optB88-vdW run on Ti2CuGe (P4/mmm, no. 123) finished: lowest optical phonon at the zone centre (negative if imaginary) = 106.7 cm⁻¹